DFT results

Within PBEsol, Ir₂TaAl in I4/mmm, #139 is found to have a V/N of 14.8 A^3/atom.

Within r2SCAN, SrZrN₂ in P6₃/mmc, #194 is found to have an electronic dielectric constant of 8.70, a wavenumber of the softest optical phonon of 68 cm⁻¹, a wavenumber of the highest vibrational mode at the Brillouin zone center with TO–LO splitting of 605 cm⁻¹, a largest principal refractive index of 2.97 and a maximum principal value of the zirconium Born effective charge tensor of 6.36 e.

Within optB86b-vdW, 2H-tungsten diselenide in P6₃/mmc, #194 is found to have a calculated Eg of 0.97 eV. Experiment gives it a band gap of 1.2 eV (2H, bulk, indirect).

Within an independent-particle absorption spectrum (r2SCAN+rVV10, shifted to HSE06's gap), W3Se2S4 in P-62m is found to have a refractive-index anisotropy at 589 nm of 1.255, a refractive index n (λ = 589 nm) of 3.68 and a calculated energy of the absorption threshold above the fundamental gap of 0.42 eV.

RbZn4As2P in P4/mmm was studied in r2SCAN, where its r2SCAN λep at a hole doping of 0.05 h⁺/atom equals 0.23, its ω_log (r2SCAN, 0.05 holes/atom) equals 11.1 meV, its superconducting critical temperature Tc at a hole doping of 0.05 per atom (anisotropic theory, r2SCAN) equals 0.0 K and its r2SCAN superconducting transition temperature at a doping of 0.05 holes per atom equals 0.0 K.

Within r2SCAN+rVV10, Na₂Be₃Al₂F₁₄ in P2₁/m, #11 is found to have a frequency of the lowest Γ-point optical mode of -44 cm⁻¹ and a wavenumber of the highest vibrational mode at the Brillouin zone center with TO–LO splitting of 947 cm⁻¹.

NaAlS₂ in I4̄2d, #122 was studied in r2SCAN, where its calculated Eg equals 4.36 eV.

ZnHfS3 in Cmc21 was studied in r2SCAN+rVV10, where its mh* along the heaviest direction equals 1.58 m_e, its vertical energy spacing from the valence band edge to the next band below equals 0.05 eV, its minimum CB to CB+1 separation ΔE_min around the CBM equals 0.15 eV, its minimum splitting between the top two valence bands near the VBM equals 0.00 eV and its avg. intralayer hole eff. mass equals 1.54 m_e.

YCd2SbO6 in R3 was studied in HSE06, where its calculated Eg equals 3.35 eV.

Within PBEsol, LiZrSiAs in P4/nmm, #129 is found to have an electron-phonon resistivity at 300 K along the direction of highest conductivity of 12.61 uOhm cm, a ratio of the resistivity along the least conductive direction to that along the most conductive of 5.29, a phonon-limited electrical resistivity at 77 K from the Ziman formula of 1.51 uOhm cm, a temperature coefficient of the phonon-limited resistivity at 300 K of 0.409 % per K, a Drude scattering time τ at 300 K of 24.2 fs and a ħω_p (PBEsol) of 3.42 eV.

Within r2SCAN, LiScCu2Al4 in I4/mmm is found to have a degree of current spin polarization (negative when minority-spin dominated) of 0.0 %.

rhombohedral g-carbon nitride was studied in r2SCAN+rVV10 with independent particles and HSE06's gap, at 589 nm, where its double refraction at 589 nm (if that is longer than the direct-gap wavelength) equals 0.769 and its refractive index n at 589 nm (below the direct band gap) equals 2.19.

platinum dioxide in C2/m, #12 (temperature: 300) was studied in r2SCAN, where its proportion of heat-carrying phonon scattering due to four-phonon interactions in an r2SCAN BTE calculation at 300 K equals 3 % and its phonon mean free path at 50% cumulative lattice thermal conductivity at 300 K (BTE, r2SCAN) equals 185.2 nm.

CdInGaTe4 in I-4 was studied in r2SCAN+rVV10, where its static relative permittivity equals 11.6.

SrCaAs₂ in P6̄2m, #189 was studied in r2SCAN+rVV10, where its frequency of the lowest Γ-point optical mode equals 92 cm⁻¹ and its wavenumber of the highest vibrational mode at the Brillouin zone center with TO–LO splitting equals 240 cm⁻¹.

Within r2SCAN+rVV10, LiSi₅S in P3̄m1, #164 is found to have a ΔEf of -0.39 eV per atom.